{"compound": "trigonal Sm₂O₂Se", "space_group": "P3̄m1", "system": "electron carriers", "method": "r2SCAN with spin–orbit coupling", "Seebeck coefficient α for a doping density of 1e+18/cm³ at 600 K [uV/K]": -581, "Seebeck coefficient α for a doping density of 1e+19/cm³ at 600 K [uV/K]": -384, "Seebeck coefficient α for a doping density of 1e+20/cm³ at 600 K [uV/K]": -196, "Seebeck coefficient α for a doping density of 1e+21/cm³ at 600 K [uV/K]": -63}
{"compound": "Cs2NaVO4", "space_group": "P21/m", "system": "electrons", "method": "r2SCAN with spin–orbit coupling", "Seebeck coefficient α for a doping density of 1e+18/cm³ at 300 K [uV/K]": -684, "Seebeck coefficient α for a doping density of 1e+19/cm³ at 300 K [uV/K]": -486, "Seebeck coefficient α for a doping density of 1e+20/cm³ at 300 K [uV/K]": -290, "Seebeck coefficient α for a doping density of 1e+21/cm³ at 300 K [uV/K]": -111}
{"compound": "La3YSc4O12", "space_group": "Pm", "method": "DFT-r2SCAN", "phonon contribution to the Helmholtz free energy (T = 50 K) [meV per atom]": 59, "phonon contribution to the Helmholtz free energy (T = 100 K) [meV per atom]": 57, "phonon contribution to the Helmholtz free energy (T = 200 K) [meV per atom]": 48, "phonon contribution to the Helmholtz free energy (T = 298 K) [meV per atom]": 30, "phonon contribution to the Helmholtz free energy (T = 600 K) [meV per atom]": -62, "phonon contribution to the Helmholtz free energy (T = 1000 K) [meV per atom]": -240}
{"compound": "ZnO", "space_group": "P63mc", "experiment": "ZnO (hexagonal, P63mc): zone-centre LO phonon = 72 meV, or 581 cm⁻¹ (300 K); ZnO (wurtzite, P63mc): Debye temperature = 400 K (300 K)", "method": "DFT-r2SCAN", "ω_max [cm-1]": 563, "highest LO phonon frequency at Γ [cm-1]": 563, "mean phonon frequency [cm-1]": 319, "equivalent Debye temperature for the first phonon frequency moment [K]": 611, "largest phonon band gap [cm-1]": 117, "zero-point vibrational energy (ZPVE) [meV per atom]": 59.2}